D023 Al3Zr(114) / 4 atomic planes of hcp Ru(0001) / D023 Al3Zr(114) junction, aligned leads, parallel close-packed directions, layers given bottom to top with 2, 18 and 2 surface cells, strained no more than 3% by r²SCAN + Landauer transport (remark: this method missed its lab check on sharp joins of pure metals; an idealized interface; a lower structure may exist) => specific resistance 3.12 fΩ m², mean electron reflection probability 55.3 %, Landauer conductance per area 0.1773 ×10¹⁵ S/m²